First-principles data

AlN (space group Fm-3m), -0.8% biaxial strain in the (111) plane | PBE+D4 | strain-induced change in total energy 2.444 meV atom⁻¹ | mean biaxial stress (tension positive) -6.083 GPa
monoclinic AlB$_2$N$_3$ (space group No. 8), +2% uniaxial deformation along [001] | PBE | strain-induced change in total energy 2.030 meV atom⁻¹ | uniaxial stress σ (positive in tension) 4.054 GPa
Ge5SiN8 (space group Pm), -0.5% uniaxial strain along [010] | MACE-MPA-0 (machine-learned potential) | strain-induced change in total energy 0.306 meV atom⁻¹ | uniaxial stress σ (positive in tension) -1.603 GPa
monoclinic potassium silver selenide (KAg$_3$Se$_2$) (space group No. 12), +0.8% (010) biaxial strain | PBEsol | strain-induced change in total energy 0.537 meV atom⁻¹ | mean biaxial stress (tension positive) 0.481 GPa
chalcopyrite CuTlSe$_2$, -2.25% biaxial strain parallel to (110), zero out-of-plane strain | PBE+D3(BJ) | strain-induced change in total energy 10.36 meV atom⁻¹ | mean biaxial stress (tension positive) -3.042 GPa
rhombohedral lead hafnium zirconium oxide (Pb$_2$HfZrO$_6$) (space group No. 160), +1.2% (11$\bar{2}$0) biaxial strain | PBE | strain-induced change in total energy 2.500 meV atom⁻¹ | mean biaxial stress (tension positive) 2.439 GPa
orthorhombic BaSrTiSnO$_6$ (space group No. 47), +2.4% biaxial strain parallel to (100), zero out-of-plane strain | LDA (remark: doubtful) | strain-induced change in total energy 17.95 meV atom⁻¹
cubic yttrium rhodium carbide (YRh$_3$C) (space group No. 221), +1.5% uniaxial deformation along [111] | PBE | strain-induced change in total energy 2.128 meV atom⁻¹ | uniaxial stress σ (positive in tension) 3.136 GPa
orthorhombic molybdenum tungsten sulfide (MoW$_3$S$_8$) (space group No. 44), -1.6% (001) biaxial strain | MACE-MPA-0+D3(BJ) (machine-learned potential) | strain-induced change in total energy 5.092 meV atom⁻¹ | mean biaxial stress (tension positive) -2.960 GPa
BiSbSeTe2 (space group Cm), +3% biaxial strain in the (001) plane | PBE+D3(BJ) | strain-induced change in total energy 8.719 meV atom⁻¹ | mean biaxial stress (tension positive) 1.431 GPa
rhombohedral scandium aluminum oxide (ScAlO$_3$) (space group No. 146), -1.5% biaxial strain parallel to (0001), zero out-of-plane strain | PBEsol | strain-induced change in total energy 8.033 meV atom⁻¹ | mean biaxial stress (tension positive) -8.581 GPa
trigonal cadmium zinc telluride (Cd$_5$ZnTe$_6$) (space group No. 156), +1.5% (11$\bar{2}$0) biaxial strain | bond-order (force field) | strain-induced change in total energy 3.068 meV atom⁻¹ | mean biaxial stress (tension positive) 0.992 GPa
monoclinic magnesium zinc oxide (Mg$_3$Zn$_2$O$_5$) (space group No. 12), +3% uniaxial deformation along [001] | PBEsol | strain-induced change in total energy 7.376 meV atom⁻¹ | uniaxial stress σ (positive in tension) 8.607 GPa
rhombohedral Sn$_2$GeSi$_4$ (space group No. 160), -0.5% (0001) biaxial strain | SevenNet-0 (machine-learned potential) | strain-induced change in total energy 0.306 meV atom⁻¹ | mean biaxial stress (tension positive) -0.401 GPa
GaBAsP (space group R3m), +1.5% uniaxial strain along [1-100], other dimensions held | rev-vdW-DF2 | strain-induced change in total energy 2.231 meV atom⁻¹ | uniaxial stress σ (positive in tension) 2.776 GPa
FeB-type TiSi (space group Pnma), +3.6% biaxial strain in the (001) plane | PET-OMat-S (machine-learned potential) | strain-induced change in total energy 34.29 meV atom⁻¹ | mean biaxial stress (tension positive) 9.471 GPa
trigonal Ga$_2$AlN$_2$As (space group No. 156), +1.2% uniaxial deformation along [11$\bar{2}$0] | MACE-MPA-0 (machine-learned potential) | strain-induced change in total energy 0.705 meV atom⁻¹ | uniaxial stress σ (positive in tension) 1.310 GPa
trigonal magnesium mercury zinc sulfide (MgHgZnS$_3$) (space group No. 156), -1.6% (0001) biaxial strain | LDA | strain-induced change in total energy 4.047 meV atom⁻¹ | mean biaxial stress (tension positive) -1.768 GPa
tetragonal SrSbSe$_2$F (space group No. 129), +2.4% biaxial strain parallel to (001), zero out-of-plane strain | PBE+D3(BJ) | strain-induced change in total energy 11.16 meV atom⁻¹ | mean biaxial stress (tension positive) 3.060 GPa
MnVC2 (space group P-6m2), -3% uniaxial strain along [0001] | MACE-MPA-0 (machine-learned potential) | strain-induced change in total energy 10.36 meV atom⁻¹ | uniaxial stress σ (positive in tension) -12.99 GPa
cubic Rb$_2$SiF$_6$ (space group No. 225), +0.5% uniaxial deformation along [111] | PET-MAD-S 1.6 (machine-learned potential) | strain-induced change in total energy 0.034 meV atom⁻¹ | uniaxial stress σ (positive in tension) 0.139 GPa
Hg4SSe3 (space group P3m1), +1.2% biaxial strain in the (0001) plane | Stillinger-Weber (force field) | strain-induced change in total energy 2.218 meV atom⁻¹ | mean biaxial stress (tension positive) 1.078 GPa
orthorhombic Mg$_2$Cu$_2$SiGeO$_8$ (space group No. 44), +3.6% (100) biaxial strain | MACE-MPA-0 (machine-learned potential) | strain-induced change in total energy 24.69 meV atom⁻¹ | mean biaxial stress (tension positive) 10.40 GPa
CdZnTi2O6 (space group R3, rhombohedral), +1% equibiaxial strain in (0001) | MACE-MPA-0 (machine-learned potential) | strain-induced change in total energy 2.491 meV atom⁻¹ | mean biaxial stress (tension positive) 3.456 GPa
hexagonal hafnium tungsten nitride (HfWN$_2$) (space group No. 187), +3% (0001) biaxial strain | r2SCAN (remark: doubtful) | strain-induced change in total energy 35.18 meV atom⁻¹
monoclinic SnSiO$_4$ (space group No. 9), -1.2% uniaxial deformation along [010] | rigid-ion Morse (force field) (remark: doubtful: it relaxed to a cell whose proportions differ from the given one's by over 8%) | strain-induced change in total energy 0.608 meV atom⁻¹ | uniaxial stress σ (positive in tension) -0.968 GPa
InGaO3 (space group Cm), +1.5% biaxial strain in the (100) plane | MACE-MPA-0 (machine-learned potential) | strain-induced change in total energy 2.899 meV atom⁻¹ | mean biaxial stress (tension positive) 2.455 GPa
cubic antiperovskite Na$_3$OCl, -1% (001) biaxial strain | MACE-MPA-0+D3(BJ) (machine-learned potential) | strain-induced change in total energy 0.884 meV atom⁻¹ | mean biaxial stress (tension positive) -0.802 GPa
cubic AlB$_3$As$_4$ (space group No. 215), -3% (001) biaxial strain | rSCAN (remark: doubtful: it includes the strain energy of another functional's geometry) | strain-induced change in total energy 25.79 meV atom⁻¹
hafnium zirconium sulfide (HfZrS$_4$), two-dimensional structure, in-plane strain: +6%, biaxial | PBEsol | strain-induced change in total energy 71.03 meV atom⁻¹ | mean in-plane stress (σ$_{xx}$ + σ$_{yy}$)/2 (negative in compression) 4.509 N/m
NbCoSn half-Heusler, -1.5% (001) biaxial strain | PBE | strain-induced change in total energy 8.439 meV atom⁻¹ | mean biaxial stress (tension positive) -5.077 GPa
tetragonal strontium zirconium titanium oxide (Sr$_3$ZrTi$_2$O$_9$) (space group No. 123), +3% (001) biaxial strain | PET-OMAD-S (machine-learned potential) | strain-induced change in total energy 24.11 meV atom⁻¹ | mean biaxial stress (tension positive) 9.628 GPa